1. Bi2Rb3Br3Cl6 (#150): r2SCAN+rVV10 ⟨q_Bader⟩(Rb) 0.90 e, ⟨q_Bader⟩(Bi) 1.64 e, ⟨q_Bader⟩(Br) -0.68 e, ⟨q_Bader⟩(Cl) -0.65 e
2. BiSnCa (#63): r2SCAN+rVV10 ⟨q_Bader⟩(Ca) 1.34 e, ⟨q_Bader⟩(Sn) -0.44 e, ⟨q_Bader⟩(Bi) -0.90 e
3. PdRhY3 (#2): r²SCAN ⟨q_Bader⟩(Y) 1.41 e, ⟨q_Bader⟩(Rh) -2.31 e, ⟨q_Bader⟩(Pd) -1.91 e
4. ZnCa2Sr (#71): r²SCAN ⟨q_Bader⟩(Sr) 1.12 e, ⟨q_Bader⟩(Ca) 0.80 e, ⟨q_Bader⟩(Zn) -2.72 e
5. gallium (#2): r²SCAN ⟨q_Bader⟩(Ga) 0.00 e
6. Ca2IrZn2 (C2/m): r²SCAN ⟨q_Bader⟩(Ca) 1.35 e, ⟨q_Bader⟩(Ir) -1.78 e, ⟨q_Bader⟩(Zn) -0.46 e
7. Th4EuAs5 (#12): r2SCAN+rVV10 ⟨q_Bader⟩(Eu) 1.38 e, ⟨q_Bader⟩(Th) 1.87 e, ⟨q_Bader⟩(As) -1.77 e
8. MnBa3Sb2O9 (#164): r2SCAN+U ⟨q_Bader⟩(Ba) 1.59 e, ⟨q_Bader⟩(Mn) 1.60 e, ⟨q_Bader⟩(Sb) 2.99 e, ⟨q_Bader⟩(O) -1.37 e
9. Rh4NiLa2Sb3 (#115): r²SCAN ⟨q_Bader⟩(La) 1.59 e, ⟨q_Bader⟩(Ni) -0.02 e, ⟨q_Bader⟩(Rh) -0.79 e, ⟨q_Bader⟩(Sb) 0.00 e
10. Na2CeCdSe4 (P2/m): r2SCAN+rVV10 ⟨q_Bader⟩(Na) 0.85 e, ⟨q_Bader⟩(Ce) 1.87 e, ⟨q_Bader⟩(Cd) 0.90 e, ⟨q_Bader⟩(Se) -1.12 e
11. AlZn2Cu7La2 (#10): r²SCAN ⟨q_Bader⟩(La) 1.43 e, ⟨q_Bader⟩(Cu) -0.47 e, ⟨q_Bader⟩(Zn) -0.23 e, ⟨q_Bader⟩(Al) 0.89 e
12. Ba3BiTe2O9 (P-3m1): r²SCAN ⟨q_Bader⟩(Ba) 1.62 e, ⟨q_Bader⟩(Bi) 1.94 e, ⟨q_Bader⟩(Te) 2.53 e, ⟨q_Bader⟩(O) -1.32 e
13. Rh5Ti4Mg (#123): r²SCAN ⟨q_Bader⟩(Mg) 1.58 e, ⟨q_Bader⟩(Ti) 1.48 e, ⟨q_Bader⟩(Rh) -1.50 e
14. Pd14MnW (#123): r²SCAN ⟨q_Bader⟩(W) 1.22 e, ⟨q_Bader⟩(Mn) 0.99 e, ⟨q_Bader⟩(Pd) -0.16 e
15. Tl4MoF7 (C2/m): r2SCAN+U ⟨q_Bader⟩(Tl) 0.84 e, ⟨q_Bader⟩(Mo) 2.17 e, ⟨q_Bader⟩(F) -0.79 e
16. Pb2FrCl5 (#140): r2SCAN+rVV10 ⟨q_Bader⟩(Fr) 0.89 e, ⟨q_Bader⟩(Pb) 1.32 e, ⟨q_Bader⟩(Cl) -0.71 e
17. Cs2NaScBi2 (Ibam): r2SCAN+rVV10 ⟨q_Bader⟩(Cs) 0.68 e, ⟨q_Bader⟩(Na) 0.78 e, ⟨q_Bader⟩(Sc) 1.51 e, ⟨q_Bader⟩(Bi) -1.83 e
18. AlZn2BaSi (#107): r²SCAN ⟨q_Bader⟩(Ba) 1.18 e, ⟨q_Bader⟩(Zn) -0.33 e, ⟨q_Bader⟩(Al) 0.64 e, ⟨q_Bader⟩(Si) -1.16 e
19. LaPd2Au4 (I4/mmm): r²SCAN ⟨q_Bader⟩(La) 1.76 e, ⟨q_Bader⟩(Pd) -0.05 e, ⟨q_Bader⟩(Au) -0.42 e
20. OsLa6Cs4Br13 (#2): r2SCAN+rVV10 ⟨q_Bader⟩(Cs) 0.86 e, ⟨q_Bader⟩(La) 1.57 e, ⟨q_Bader⟩(Os) -2.66 e, ⟨q_Bader⟩(Br) -0.79 e
21. RhBrCl2 (#12): r2SCAN+rVV10 ⟨q_Bader⟩(Rh) 0.91 e, ⟨q_Bader⟩(Br) -0.19 e, ⟨q_Bader⟩(Cl) -0.36 e
22. Zn13Rh2 (#2): r²SCAN ⟨q_Bader⟩(Rh) -0.73 e, ⟨q_Bader⟩(Zn) 0.11 e
23. InPt3Sr2Ge4 (#115): r²SCAN ⟨q_Bader⟩(Sr) 1.41 e, ⟨q_Bader⟩(Pt) -1.16 e, ⟨q_Bader⟩(In) 0.40 e, ⟨q_Bader⟩(Ge) 0.07 e
24. ScPbCsCl6 (#149): r2SCAN+rVV10 ⟨q_Bader⟩(Cs) 0.90 e, ⟨q_Bader⟩(Pb) 1.35 e, ⟨q_Bader⟩(Sc) 2.02 e, ⟨q_Bader⟩(Cl) -0.71 e